{"formula": "Li2Pt7Pd7", "sg": "C2", "case": "+1% (001) biaxial strain", "xc": "GGA-PBEsol", "electronic density of states near the Fermi level (within about 0.4 eV) [states/eV per atom]": 1.040, "energy difference ΔE with respect to the unstrained lattice [meV/atom]": 3.139, "mean biaxial stress (tension positive) [GPa]": 3.604}
{"formula": "monoclinic GaAlO3", "sg": "C2/m", "case": "+6.75% shear strain between [001] and [010]", "xc": "DFT-LDA", "energy difference ΔE with respect to the unstrained lattice [meV/atom]": 8.326, "τ [GPa]": 4.032}